## O2 adsorbed on Ru(0001) precovered with 1.9 chd per nm², 1.59 nm² cell, chd: 1,3-cyclohexadiene
optB88-vdW//rev-vdW-DF2 results
remark: the same calculation in rev-vdW-DF2 missed its lab check on clean surfaces; an adsorbed state may be short-lived; only a state on top of the layer, and a chemisorbed one may have been missed
adsorption energy (negative values indicate binding): -0.38 eV

## hydrogenated amorphous carbon (a-C:H) with 36% H (modelled as C96H54), one NO molecule, at one cell's lowest site, centred 2.64 Å from the nearest atom of the undisturbed glass, closest contact N to H 2.37 Å
PBE0-D3(BJ) on r2SCAN+rVV10 geometries results
remark: not checked against measurements; the glass is a bond-switching model; the search can miss sites where the gas takes an electron or reacts
binding energy of the dissolved species in the host (free gas as zero, negative if bound): -0.26 eV

## gaseous FeCl(CO), name: carbonylchloroiron
B2GP-PLYP-D3(BJ)//ωB97X-D3(BJ) results
remark: not checked against measurements; spin-contaminated
first adiabatic ionization energy: 7.85 eV
electron affinity (vertical): 1.18 eV
EA (adiabatic): 1.49 eV
vertical electron detachment energy of the anion: 1.15 eV

## glassy InGaZnO₄, Ga atom (bonded to 5 O; to 4 O without the defect; 3.93 Å from the defect) at interstitial H (charge -1; as a hydroxyl; nearest metals Zn at 2.2 Å, Ga at 2.4 Å, Ga at 2.6 Å, In at 2.7 Å and Ga at 3.1 Å)
DFT (r2SCAN) results
remark: not checked against measurements; a learned potential made the glass; the structure isn't a minimum in HSE06; metals trap two of the electrons, and in HSE06 such forms are almost never as stable as charge +1; includes a lasting rearrangement of the glass; without the cell's charged background, about 0.2 eV higher per unit of positive charge; with the core hole its sign may differ
Ga 1s binding energy shift in the initial-state approximation, relative to the Ga mean in the pristine film: 0.17 eV
initial-state gallium 1s core-electron binding energy minus that of the same atom without the defect: -0.21 eV

## Al₄Ca in I4/mmm, no. 139, oxygen interstitial
r2SCAN + defect scattering theory results
remark: not checked against measurements
orientationally averaged specific residual resistivity (dilute limit): 32.5 μΩ cm per at.%
specific residual resistivity along the a axis (dilute limit): 21.5 μΩ cm per at.%
Δρ_0,c per at.% in the dilute limit: 54.5 μΩ cm per at.%

## bare W(110), reaction [C4H10O3P]H* + Hf(MeCp)2Me(OMe) → [C4H10O3P]Hf(MeCp)2(OMe)* + CH4 (Hf(MeCp)2Me(OMe) = methoxo(methyl)bis(methylcyclopentadienyl)hafnium) at a full inhibitor layer of butylphosphonic acid (bound by BuPO3H2 → PC4H10O3* + ½ H2; 5.4 per nm²), 1.48 nm² cell, gas at 10 Pa
transition-state theory on rev-vdW-DF2//r2SCAN+rVV10 results
remark: not checked against measurements; from a constrained structure, not a true saddle; the final products' energy is unknown; with estimated vibrations
lg(r_net / s⁻¹) per site, competing pathways excluded, T = 150 °C: -61.4
lg(r_net / s⁻¹) per site, competing pathways excluded, T = 250 °C: -50.7
lg(r_net / s⁻¹) per site, competing pathways excluded, T = 350 °C: -43.4

## ordered In₀.₇₅Al₀.₂₅As in P4̄3m, no. 215, iron at the aluminum position, alloy with ordered site occupancies
DD-RSH-CAM results
remark: this method missed its lab check
highest stable defect charge state: 0.00 e
lowest stable charge state: -1 e

## AlI adsorbed on (110)-oriented, Al/Ni-terminated NiAl after prior adsorption of 10.7 O atoms per nm², lateral cell area: 0.94 nm²
rev-vdW-DF2 results
remark: the surface itself rearranges
nearest surface Ni distance from adsorbate Al: 2.76 Å
minimum Al(ads)-Al(surf) bond distance: 2.85 Å
d_Al–I of the adsorbed species: 2.48 Å

## bond scission in a free Mo(CO)₅(N₂) molecule to form Mo(CO)₄(N₂) and CO
ωB97M-V//ωB97X-D3(BJ) results
remark: not checked against measurements
bond cleavage energy at 0 K: 1.52 eV

## Ni substituting for Al at the coincidence interface of NiAl(110) with bcc Ta(110), interfacial area of 0.70 nm² per antisite, 2:3 surface-cell matching, rotated 0°, strains of 0.1% and 0.1% applied to Ta
DFT (r2SCAN) results
remark: this method missed its lab check; an idealized interface, with no sites tried inside the Ta; the conductor would break within itself first
Rice–Wang change in ideal work of separation per antisite atom, antisite on the Ta fracture surface (negative if embrittling): 1.54 eV
change in the work of separation per area (antisite atom on the Ta fracture surface): 0.35 J/m²

## gas-phase reaction Si2Cl6 → SiCl3 + SiCl3
r2SCAN-D4//PBE0-D3(BJ) results
bond dissociation enthalpy at 298 K: 290.7 kJ/mol

## isolated neutral Cd–La atom pair, zero of energy at infinitely separated atoms, lowest electronic state obtained
scalar-relativistic PBE0 results
remark: not checked against measurements
interatomic potential at 1.4 Å: 55.17 eV
interatomic potential at 1.5 Å: 38.39 eV
interatomic potential at 1.6 Å: 26.87 eV
interatomic potential at 1.8 Å: 13.42 eV
interatomic potential at 2 Å: 6.676 eV
interatomic potential at 2.2 Å: 3.112 eV